When a freestanding (100)-oriented monoclinic Hf<sub>0.5</sub>Zr<sub>0.5</sub>O<sub>2</sub> (P21/c) thin film with a thickness of 6 cation layers (Hf and Zr alternating plane by plane, 1 surface O swapped one-for-one for NH on each side of a cell of area 27 Å²) is calculated with one-shot HSE06 on r2SCAN+rVV10 orbitals and geometries (remark: not checked against measurements; sensitive to the arrangement of H; the k-mesh can miss a band edge), the mean IE of the two faces is 6.85 eV, the E<sub>vac</sub> − E<sub>CBM</sub> averaged over both faces is 1.60 eV and the theoretical band gap E<sub>g</sub> (counting any surface states) is 5.2 eV. We ran one-shot HSE06 on r2SCAN+rVV10 orbitals and geometries on an unsupported 6-cation-layer (010) slab cleaved from ferroelectric o-ZrO<sub>2</sub> (Pca21) (uncapped slab with 1×2 periodicity, polar axis ∥ c) (remark: not checked against measurements; the k-mesh can miss a band edge) and found that its ionization potential (IP) at the face with the higher vacuum level is 8.82 eV, its ionization energy (IE) on the side with the lower vacuum energy is 8.12 eV, its electron affinity of the surface with the higher vacuum level is 3.55 eV, its depth of the conduction band minimum below the lower of the two surface vacuum levels is 2.85 eV and its theoretical band gap E<sub>g</sub> (counting any surface states) is 5.3 eV.